Computed values

Q: What does HSE06 hybrid DFT give for MoTeO6 [P21]?
A: The theoretical least direct gap is 3.81 eV and the theoretical band gap with spin-orbit coupling is 3.76 eV.